According to LAK on r2SCAN geometries, an O atom (neighbours Ga at 1.82 Å (which has 4 O), Ga at 1.87 Å (3 O), In at 2.24 Å (6 O); 3.09 Å from the defect) at an O vacancy (charge +1; the missing O was bonded to 2 Ga and 1 Zn; nearest metals Zn at 1.8 Å, Ga at 1.8 Å, Ga at 2.8 Å, Ga at 3.7 Å and In at 3.9 Å) in a-InGaZnO4 at a low density of 5.24 g/cm³ (remark: not checked against measurements; a learned potential made the glass; this form is never the stable one in HSE06) has a ¹⁷O isotropic hyperfine coupling constant of -50.9 MHz, a smallest-magnitude ¹⁷O A-tensor principal component of -39.8 MHz, a principal ¹⁷O hyperfine coupling constant of intermediate magnitude of -39.9 MHz and a principal ¹⁷O hyperfine coupling constant of largest magnitude of -73.1 MHz.